DFT results

HSE06 gives B on Si's site in 3C-SiC (F-43m) (3C polytype, charge 0, spin 1/2, about C3v symmetry, nucleus: C with 3 Si at 1.86 Å, with the most spin) a smallest-magnitude principal value of the ¹³C hyperfine tensor of 29.4 MHz, a principal ¹³C hyperfine coupling constant of intermediate magnitude of 29.4 MHz, a principal ¹³C hyperfine coupling constant of largest magnitude of 188 MHz and a core spin-polarisation contribution to the ¹³C Fermi contact term of -60.3 MHz.